DFT results

Calculations on an ordered alloy formed by replacing 1 out of every 8 Al atoms with C in aluminum nitride (P63mc) (wurtzite, charge-neutral Al7CN8 supercell, space group P3m1, (10-10)[-12-10] shear, other stress components relaxed) with GGA-PBEsol (remark: not checked against measurements; earlier instabilities weren't tested) yield a τ_ideal (true shear stress, first peak) of 16.2 GPa, a γ_eng at τ_peak of 19.8 % and a change in ideal shear strength relative to the pure host of -3.5 %.